Simulation summary

WC-type VN, under uniaxial strain of +1% in the [1-100] direction
functional: SevenNet-l3i5 (machine-learned potential)
remark: without LO-TO splitting
ω_max(Γ): 477 cm⁻¹